Within HSE06, Y5AgSe8 in C2/m, #12 is found to have a computed energy band gap of 1.7 eV.

BaLuHO2 in Imma was studied in r²SCAN, where its heat of formation equals -2.6 eV atom⁻¹.

Within r²SCAN, a (120)-oriented surface of OsIrSiP7 in P1, #1 (remark: may be polar) is found to have a surface energy per unit area of 1.5 J m-2.

Hf3ZnO in Cmcm was studied in r²SCAN, where its heat of formation equals -1.2 eV atom⁻¹.

Sc3SbTe in P4/nmm was studied in a learned potential, on slabs that it relaxed and DFT didn't, where its average surface energy of the equilibrium crystal shape from slabs relaxed with a machine-learned potential rather than DFT equals 0.72 J m-2, its area fraction of the dominant facet family in the Wulff shape (MLIP-relaxed slabs, no DFT relaxation) equals 51 %, its flatness of the Wulff polyhedron based on surface slabs relaxed only with a machine-learned force field equals 2.12, its Wulff shape elongation (MLIP-relaxed slabs, no DFT relaxation) equals 1 and its Wulff shape sphericity (MLIP-relaxed slabs, no DFT relaxation) equals 0.81.

Within r²SCAN, a (110)-oriented surface of AcTh2NbO8 in I-42m, #121 is found to have a surface energy per unit area of 1.1 J m-2.

GeSCl2 in Pna2_1, #33 was studied in HSE06, where its heat of formation equals -0.8 eV atom⁻¹.

cubic double perovskite strontium aluminum tantalate was studied in HSE06, where its computed energy band gap equals 5.2 eV.

ThTaN3 in R-3c, #167 was studied in r²SCAN, where its density equals 11.54 g/cc and its E_coh per atom equals 7.34 eV atom⁻¹.

The (11-1) surface of Nb35ReN18 in Cm was studied in r²SCAN, where its surface energy per unit area equals 2.7 J m-2.

La3MgAlO7 in P63 was studied in r2SCAN+U, where its heat of formation equals -3.5 eV atom⁻¹.

Within r²SCAN, Ir2Sn2Sb in P63/mmc is found to have a density of 11.91 g/cc, a signed distance to the hull of all other phases (positive above) of 65 meV per atom, an E_coh per atom of 4.88 eV atom⁻¹ and a DOS at E_F of 0.29 per eV per atom.